With GFN1-xTB (tight binding), we obtain for GeSi11 [Cm] (on the lattice of SnSi11) a reciprocal of the direction-averaged inverse hole effective mass of 0.286 m0.

With BLYP, we obtain for ordered Ba0.5Sr0.5HfO3 [Imm2] (remark: doubtful) a reciprocal of the direction-averaged inverse hole effective mass of 2.148 m0.

With DFT (PBE), we obtain for Ag3LiO2 [Ibam] a reciprocal of the direction-averaged inverse hole effective mass of 0.577 m0.

Calculations on Al2Ga4P5Sb [Cm] (-1.6% biaxial strain in the (010) plane) with vdW-DF-C09 yield a reciprocal of the direction-averaged inverse hole effective mass of 0.207 m0.

With vdW-DF-C09, we obtain for alpha-MgH2 [P42/mnm] (at 4 GPa) a reciprocal of the direction-averaged inverse hole effective mass of 0.937 m0.

With DFT (LDA), we obtain for rhombohedral Al4C3 [R-3m] (+3% biaxial strain in the (0001) plane) a reciprocal of the direction-averaged inverse hole effective mass of 0.782 m0, an E(ε) − E(0) of 26.11 meV atom⁻¹ and a mean biaxial stress (tension positive) of 11.86 GPa.

With mBJ, we obtain for hexagonal GaInO3 [P6_3/mmc] (-2% biaxial strain in the (0001) plane) a reciprocal of the direction-averaged inverse hole effective mass of 2.124 m0.

Calculations on PbAs2Ta2O9 [I4/mmm] with DFT (PBE) yield a reciprocal of the direction-averaged inverse hole effective mass of 1.669 m0.

With optB88-vdW, we obtain for ZnCa2Cl6 [C2/m] a reciprocal of the direction-averaged inverse hole effective mass of 1.076 m0.

Calculations on ordered WS1.25Se0.75 [P3m1] (-1% biaxial strain in the (0001) plane) with DFT (LDA) yield a reciprocal of the direction-averaged inverse hole effective mass of 0.811 m0.

Calculations on KRbH2 [P4/mmm] with DFT (PBE) yield a reciprocal of the direction-averaged inverse hole effective mass of 0.534 m0, a Hill shear modulus of 8.08 GPa, a VRH-averaged elastic modulus E of 20.42 GPa, an elastic modulus C11 of 50.91 GPa and an elastic modulus C12 of -4.01 GPa.

Calculations on CsGeBr2I [Amm2] with DFT (PBEsol) yield a reciprocal of the direction-averaged inverse hole effective mass of 0.059 m0.

With DFT (PBEsol), we obtain for Sc3InAlN5 [R3m] (+1% biaxial strain in the (0001) plane) a reciprocal of the direction-averaged inverse hole effective mass of 0.579 m0, an E(ε) − E(0) of 3.120 meV atom⁻¹ and a mean biaxial stress (tension positive) of 4.742 GPa.

With DFT (PBE), we obtain for CdZnTe2 [P3m1] (+1.6% biaxial strain in the (0001) plane, other dimensions held) a reciprocal of the direction-averaged inverse hole effective mass of 0.160 m0, an E(ε) − E(0) of 4.134 meV atom⁻¹ and a mean biaxial stress (tension positive) of 1.284 GPa.

With GFN1-xTB (tight binding), we obtain for ordered Si0.5Ge0.5 [P3m1] a reciprocal of the direction-averaged inverse hole effective mass of 0.185 m0.

Calculations on In2AlN3 [Cmcm] with rev-vdW-DF2 (remark: doubtful) yield a reciprocal of the direction-averaged inverse hole effective mass of 0.197 m0.

Calculations on SnGe3Si2N8 [Pm] with DFT (r2SCAN) (remark: doubtful) yield a reciprocal of the direction-averaged inverse hole effective mass of 4.591 m0.

Calculations on Zn2SSe [P3m1] (-4.5% biaxial strain in the (0001) plane, other dimensions held) with MS2 yield a reciprocal of the direction-averaged inverse hole effective mass of 0.366 m0.

With PBE+rVV10L, we obtain for PbZrBa2O6 [Fm-3m] (-3% biaxial strain in the (001) plane) (remark: doubtful) a reciprocal of the direction-averaged inverse hole effective mass of 1.201 m0.

Calculations on GeSb2S4 [R3m] (+1.5% biaxial strain in the (0001) plane) with rev-vdW-DF2 (remark: doubtful: the gap is so narrow that the bands may be inverted) yield a reciprocal of the direction-averaged inverse hole effective mass of 0.350 m0.

Calculations on beta-Cu2HgI4 [I-42m] with GLLB-SC yield a reciprocal of the direction-averaged inverse hole effective mass of 0.504 m0.

With TASK, we obtain for zinc-blende GaAs [F-43m] (-1% biaxial strain in the (110) plane) a reciprocal of the direction-averaged inverse hole effective mass of 0.160 m0. As measured, unstrained GaAs (F-43m) has a hole mass of 0.51 m_e (300 K).

Calculations on ordered W0.25Mo0.75O3 [Pm] (+1.8% shear strain between [100] and [001]) with DFT (PBE) yield a reciprocal of the direction-averaged inverse hole effective mass of 1.783 m0.

With DFT (PBE), we obtain for ZrTi2Ba3O9 [Cmmm] (-2.4% biaxial strain in the (001) plane, other dimensions held) (remark: doubtful) a reciprocal of the direction-averaged inverse hole effective mass of 1.272 m0.

Calculations on TlNbO3 (thallium metaniobate) [Pbcm] with PBEsol+U (remark: doubtful) yield a reciprocal of the direction-averaged inverse hole effective mass of 1.457 m0.

Calculations on GeZrO3 [Amm2] with DFT (PBE) yield a reciprocal of the direction-averaged inverse hole effective mass of 0.869 m0.

Calculations on ordered Sr0.5Ca0.5TiO3 [P4/mmm] with DFT (PBEsol) (remark: doubtful) yield a reciprocal of the direction-averaged inverse hole effective mass of 1.138 m0.

With DFT (r2SCAN), we obtain for LaNbO4 (lanthanum orthoniobate) [Cmmm] a reciprocal of the direction-averaged inverse hole effective mass of 1.310 m0.

With DFT (PBE), we obtain for ordered Mg0.5Zn0.5Al2O4 [Cm] (+1.5% biaxial strain in the (001) plane) (remark: doubtful) a reciprocal of the direction-averaged inverse hole effective mass of 4.165 m0.

Calculations on PbK4Te3 [I4/mcm] (on the lattice of Tl4PbTe3) with DFT (PBEsol) yield a reciprocal of the direction-averaged inverse hole effective mass of 0.149 m0.

With DFT (PBEsol), we obtain for cubic perovskite calcium zirconium trioxide (at 3 GPa) (remark: doubtful) a reciprocal of the direction-averaged inverse hole effective mass of 1.247 m0.

Calculations on ordered SnS0.5Se0.25Te0.25 [Pm] with rev-vdW-DF2 yield a reciprocal of the direction-averaged inverse hole effective mass of 0.240 m0.